a-HfO2/a-SiO2 stack, Hf atom (bonded to 7 O at 1.96 to 2.40 Å; bonded to the added O; 0.1 Å into the amorphous SiO2 from the interface) at interstitial O (charge -2; 1.4 Å into the amorphous SiO2 from the interface) in a stack; r2SCAN ΔSCF on HSE06 geometries (remark: atoms' shifts narrowly missed their lab check; one small model of the interface; includes a wider rearrangement of the stack; the frozen core made Hf's shifts 21% too large in test molecules; includes this model's interface dipole); Hf 4f XPS peak shift toward higher binding energy from the average position inside the amorphous HfO2 before the defect is introduced: 0.12 eV
monoclinic HfO2, scandium–vacancy complex (Sc_Hf–v_O), charge +1, on the O site with 3 Hf at 2.04 to 2.14 Å, atom: Hf with 6 O at 2.02 to 2.15 Å, 2.3 Å from the defect; HSE06 ΔSCF on r2SCAN geometries (remark: such values missed their lab check, which had only other elements; the frozen core may make Hf's shifts 10 to 20% too large); binding-energy shift of the Hf 4f photoemission peak from its position in the defect-free material: 0.43 eV
orthorhombic Hf0.5Zr0.5O2(100) film on an amorphous SiO2 substrate, Hf atom (bonded to 6 O at 1.96 to 2.81 Å and 1 H at 1.99 Å; bonded to the added H; 1.2 Å into the orthorhombic Hf0.5Zr0.5O2 from the interface) at an O vacancy with added 2 H (charge +2; 0.7 Å into the amorphous SiO2 from the interface) in a stack; PBEsol ΔSCF on HSE06 geometries (remark: atoms' shifts narrowly missed their lab check; one small model of the interface; the alloy is an ordered stand-in; includes a wider rearrangement of the stack; the frozen core made Hf's shifts 21% too large in test molecules); Hf 4f core-level shift from the average line within undefected orthorhombic-phase Hf0.5Zr0.5O2: 0.13 eV; Hf 4f initial-state shift relative to the mean line in orthorhombic-phase Hf0.5Zr0.5O2 without the defect: 0.08 eV; core-hole screening contribution to the Hf 4f BE shift, referenced to the average over interior sites of defect-free o-Hf0.5Zr0.5O2: 0.05 eV
monoclinic HfO2(010) between TiN(001) electrodes with 7.5 more O per nm², Hf atom (bonded to 6 O at 2.06 to 2.19 Å; 2.5 Å from the defect's centre; 3.0 Å into the monoclinic HfO2(010) from the electrode's outer plane) at C on O's site (1.0 Å outside the electrode's outer plane) in a stack; r2SCAN ΔSCF (remark: atoms' shifts narrowly missed their lab check; one small model of the interface; includes a wider rearrangement of the stack; atoms move off their sites; the frozen core made Hf's shifts 21% too large in test molecules); change in the same atom's Hf 4f binding energy on introducing the defect: 0.05 eV